Computed values

Within PBE+D3(BJ), a sheet of WMoSe4 (Pm) (4 layers) is found to have an average nearest-neighbor distance of 2.532 Å, a height difference Δz between the highest and lowest atoms of 22.52 Å and a mean layer spacing of 6.386 Å.
Within DFT (PBEsol), the Mn2Sb(100) surface (P4/nmm) (film thickness 9.7 Å) (remark: not the ground state) is found to have an average nearest-neighbor distance of 2.507 Å, a film thickness (nucleus to nucleus) of 7.844 Å and a closest atom–atom distance of 2.347 Å.